{"formula": "gaseous Rh(acac)(chd)", "case": "acac: acetylacetonato, chd: 1,3-cyclohexadiene", "xc": "ωB97M-V//PBE0-D3(BJ)", "ground-state spin multiplicity": 1}
{"formula": "gaseous HfF3", "case": "name: hafnium trifluoride", "xc": "ωB97M-V without VV10//ωB97X-D3(BJ)", "permanent dipole moment (PDM) [D]": 0.00}
{"formula": "fragmentation of gaseous SnH(OH)2 into SnH(OH) and OH⁻ upon electron capture", "xc": "PBE0-D3(BJ)//ωB97X-D3(BJ)", "remark": "not checked against measurements", "0 K thermochemical threshold energy [eV]": 0.78}
{"formula": "amorphous SiO2 slab bearing 4.1 OH per square nanometer of surface", "case": "band of the Si-O stretch of OH bonded to Si (mixed with the motion of the slab's own bonds; Si-O stretch of O bonded to Hf and Si; one mode per cell) at the reacting site before the step O-H* + (O)2HfCl2* → (O)3HfCl* + HCl (earlier: HfCl4 binds at O-H and loses Cl as HCl, then the grafted group loses Cl as HCl to another O-H), cell area 1.5 nm²", "xc": "rev-vdW-DF2", "remark": "such values missed their lab check in r2SCAN+rVV10; one small patch, and a learned potential made the glass", "harmonic frequency [1/cm]": 976}
{"formula": "the gas-phase ion-pair formation e⁻ + SiCl(NHMe) → Si(NHMe)⁺ + Cl⁻ + e⁻", "xc": "PBE0-D3(BJ)//ωB97X-D3(BJ)", "remark": "not checked against measurements", "0 K thermochemical threshold energy [eV]": 7.70}
{"formula": "180° DW on (11-20) in wurtzite-type GaN", "case": "armchair IDB, -2% biaxial strain in the c-plane", "xc": "r2SCAN+rVV10", "mean bond distance around Ga atoms in the domain interior [Å]": 1.924, "l_av(Ga), domain wall [Å]": 1.917, "Ga mean bond length (moving domain wall, transition state) [Å]": 1.912}
{"formula": "otherwise clean (2×1)-Si(001) with a lone C atom right below the active site", "case": "reaction SiH3* → SiH2* + H* (decomposition of an adsorbed fragment; the group's H moves to a surface Si atom that is three or more bonds from its site, and its Si atom bonds to a surface Si atom that is two bonds from its site) at the two atoms of one dimer (Si-SiH3 and Si-H), 2.36 nm² surface cell", "xc": "r2SCAN+rVV10", "remark": "not checked against measurements; a state with two lone dangling bonds may have a lower, spin-polarized form", "reaction energy ΔE [eV]": -1.28}
{"formula": "gas-phase dissociative electron attachment e⁻ + SiMe2(OSiMe3)2 → SiMe2(OSiMe3)⁻ + OSiMe3", "case": "parent molecule: octamethyltrisiloxane", "xc": "B2GP-PLYP-D3(BJ)//ωB97X-D3(BJ)", "remark": "not checked against measurements", "0 K thermochemical threshold energy [eV]": 5.15}
{"formula": "amorphous Si3N4 with surface densities of 4.3 NH2 and 4.3 NH per nm²", "case": "reaction C5H9O2* + H* → C4H10 + CO2* at a full inhibitor layer of pivalic acid (bound by tBuCOOH + NH2* → C5H9O2* + NH3; 3.4 per nm²), 1.16 nm² supercell", "xc": "optB88-vdW//r2SCAN+rVV10", "remark": "r2SCAN+rVV10 missed its lab check on layers' densities and losses; a higher saddle may lie on the way; an unconfirmed saddle; its edge-sharing tetrahedra may be unusually reactive; one patch of a glass that a learned potential made; the product isn't quite the equation's; the saddle may be that of another motion; the slab has a lower form", "activation energy barrier [eV]": 4.24}
{"formula": "uncovered (110) face of tungsten", "case": "O atom (in C4H10AlO; bonded to C and Al, and to W of the surface) of reacted AlMe2(OiPr) (split into C4H10AlO (on W) and CH3 (on W)), adsorbate coverage of 0.88 per nm²", "xc": "PBEsol ΔSCF on r2SCAN+rVV10 geometries", "remark": "not checked against measurements; other products may be lower", "core-level O 1s binding-energy shift (relative to O bonded to C and Al in gaseous AlMe2(OiPr), after adding the adsorbate-free surface's work function) [eV]": -0.25}
{"formula": "pair of neutral C and Mn atoms in vacuum", "case": "energies in the center-of-mass system, collision at zero impact parameter, lowest state found", "xc": "scalar-relativistic MP2", "remark": "not checked against measurements", "r_min at 1 eV [Å]": 1.218, "r_min at 30 eV [Å]": 0.885, "r_min at 100 eV [Å]": 0.697, "r_min at 300 eV [Å]": 0.520, "r_min at 1000 eV [Å]": 0.3325, "r_min at 3000 eV [Å]": 0.2054}
{"formula": "H⁺ fragment ion production via e⁻ + HOCH2CH2OH → HOCH2CH2O + H⁺ + 2e⁻ in the gas phase", "case": "parent molecule: ethylene glycol", "xc": "ωB97M-V//ωB97X-D3(BJ)", "0 K thermochemical threshold energy [eV]": 17.84}
{"formula": "ion-pair production in the gas phase (e + Ni(OH)2 → Ni(OH)⁺ + OH⁻ + e)", "xc": "CCSD(T)//ωB97X-D3(BJ)", "remark": "not checked against measurements", "0 K thermochemical threshold energy [eV]": 10.79}
{"formula": "V_O defect in the interface region of a-SiO2 on a-InGaZnO4, interface model 2", "case": "0.5 Å into the amorphous InGaZnO4 from interface 2, total charge 0, reaction: among the atoms of the O vacancy + H2, a step that breaks In-Si, Zn-O and H-H and forms In-O, In-O, In-O, In-H, Zn-O, Zn-O and Si-H", "xc": "r2SCAN meta-GGA", "remark": "one path at one site in one model; a more direct path may be much lower; not checked against measurements", "ΔE_TS vs. neutral site + H2(g) [eV]": 1.51}
{"formula": "Σ3 asymmetric tilt grain boundary with (44-5) and (-2-27) boundary planes about the [1-10] axis in CsCl-type IrAl", "xc": "PBEsol + spin-orbit coupling + Landauer transport", "remark": "the same calculation in r2SCAN missed its lab check on pure metals' clean boundaries; may not be converged", "specific resistance [fΩ m²]": 10.2, "mean reflection coefficient for electrons arriving from the (44-5) grain [%]": 75.6, "mean reflection coefficient for electrons arriving from the (-2-27) grain [%]": 76.1, "areal Landauer conductance [×10¹⁵ S/m²]": 0.07467}
{"formula": "the gas-phase dissociative ionization e⁻ + SnH(SiH3) → SnH + SiH3⁺ + 2 e⁻", "xc": "ωB97M-V//ωB97X-D3(BJ)", "remark": "not checked against measurements", "0 K thermochemical threshold energy [eV]": 10.16}